Compound & System & Functional & Remark & Highest stable charge [e] & Lowest stable charge [e] \\
\hline
diamond-cubic Ge & complex of a substitutional C dopant and the F interstitial (C$_{\mathrm{Ge}}$–F$_{\mathrm{i}}$) & DFT-HSE06 & shallow levels aren't counted & 1 & -1 \\